Calculated properties

Within rVV10, a sheet of HfSn2S4Se2 [C2/m] (3 layers) is found to have an E_vac − E_CBM of 5.8 eV. Within TASK, hexagonal diamond Si(10-11) (hydrogen-terminated film, 7.3 Å thick) is found to have an E_vac − E_CBM of 3.3 eV. Within HSE12s, Al₃As₂Sb(10-10) [P6₃mc, hexagonal] (7.1 Å thick film) is found to have an E_vac − E_CBM of 3.7 eV. Sc₂V₂O₇(010) [C2/m, monoclinic] (4.4 Å thick film) was studied in r2SCAN+SOC, where its E_vac − E_CBM equals 2.7 eV. Within HSEsol, CsCNSe(100) [Pnma, orthorhombic] (4.0 Å thick film) is found to have an E_vac − E_CBM of 1.5 eV. A (001) film of Ni2PtF8 (about 8 Å thick (on the ordered crystal's own axes), with Cl for the outermost F) was studied in r2SCAN, where its E_vac − E_CBM equals 5.7 eV. Ga₂Al₃N₅(110) [I4/mmm, tetragonal] (8.2 Å thick film) was studied in r2SCAN+rVV10, where its E_vac − E_CBM equals 2.6 eV. Ca₂PtO₄(100) [Pbam, orthorhombic] (11.4 Å thick film) was studied in r2SCAN, where its E_vac − E_CBM equals 3.6 eV. Within PBEsol, the (001) surface of SrCuInS3 [P21/m] (8.1 Å film) is found to have an E_vac − E_CBM of 4.3 eV. SrSn₂Te₃(010) [C2/m, monoclinic] (20.5 Å thick film) was studied in HISS, where its E_vac − E_CBM equals 4.8 eV. Within HSEsol, CsK₂Sb(110) [Fm-3m, cubic] (12.1 Å thick film) is found to have an E_vac − E_CBM of 1.9 eV. In experiments on CsK2Sb (Fm-3m), the electron affinity is 1.1 eV. A sheet of Pt3TeS4Se [R3] (2 layers) was studied in rMS-RPBEl (remark: doubtful), where its E_vac − E_CBM equals 3.8 eV. Within rev-vdW-DF2, Al₃B₂As₅(11-20) [R3m, rhombohedral] (3.7 Å thick film) is found to have an E_vac − E_CBM of 4.2 eV. AgCd₂GaSe₄(010) [Cm, monoclinic] (4.2 Å thick film) was studied in PBEsol+D3(BJ), where its E_vac − E_CBM equals 3.6 eV. In₃GaP₂Sb₂(11-20) [R3m, rhombohedral] (6.5 Å thick film) was studied in LDA, where its E_vac − E_CBM equals 4.7 eV. A thin film exposing the (11-20) face of In₄P₃As (around 10 Å thick, {110} surface in the parent cubic setting, substitutional N on the outermost As sites) was studied in PBEsol, where its E_vac − E_CBM equals 4.3 eV. CdZn₂STe₂(100) [I-4m2, tetragonal] (6.3 Å thick film) was studied in PBEsol, where its E_vac − E_CBM equals 4.0 eV. Within r2SCAN, the (11-20) surface of FrLuS2 [P63/mmc] (7.9 Å film) is found to have an E_vac − E_CBM of 1.5 eV. Cd₅S₂Se₃(100) [C2, monoclinic] (9.5 Å thick film) was studied in r2SCAN+rVV10, where its E_vac − E_CBM equals 4.7 eV. The (010) surface of InGa3AlSb5 [Cm] (4.4 Å film) was studied in PBEsol, where its E_vac − E_CBM equals 3.8 eV. Within r2SCAN+rVV10, a neutral Br vacancy defect in a sheet of YHBrI (36 atoms/cell) (remark: doubtful) is found to have an E_vac − E_CBM of 3.2 eV. The (010) surface of In2Ga3N3As2 [Cm] (7.2 Å film) was studied in HISS, where its E_vac − E_CBM equals 3.9 eV. Within r2SCAN, GaAlP₂(11-20) [R-3m, rhombohedral] (7.7 Å thick film) is found to have an E_vac − E_CBM of 4.2 eV. Within r2SCAN+rVV10, a sheet of MnTa2F12 [P-1] (2 layers) is found to have an E_vac − E_CBM of 4.0 eV. Within PBEsol+D3(BJ), Cs₂TlSb(100) [Imm2, orthorhombic] (9.2 Å thick film) is found to have an E_vac − E_CBM of 1.2 eV. Within PBEsol, RbLiSnCl₆(11-20) [P312, trigonal] (6.5 Å thick film) is found to have an E_vac − E_CBM of 4.5 eV. Within LDA, MgAc₂O₄(100) [I4/mmm, tetragonal] (9.8 Å thick film) is found to have an E_vac − E_CBM of 2.0 eV. SrVZnF₆(11-20) [P312, trigonal] (8.1 Å thick film) was studied in vdW-DF-cx, where its E_vac − E_CBM equals 2.5 eV. Within r2SCAN, orthorhombic BaCu₂Se₂(001) (10.6 Å thick film) is found to have an E_vac − E_CBM of 2.0 eV. Within r2SCAN, a thin film exposing the (10-10) face of LiTl₂TiCl₆ (with a thickness of about 12 Å, orientation given in the ordered crystal's own axes) is found to have an E_vac − E_CBM of 4.0 eV. A sheet of Cu2CrS4 [I-42m] (1 layer) was studied in HSE06, where its E_vac − E_CBM equals 4.7 eV. The (101) surface of Cs2TeI4 [I4/mmm] (19.3 Å film) was studied in HSE06, where its E_vac − E_CBM equals 3.0 eV.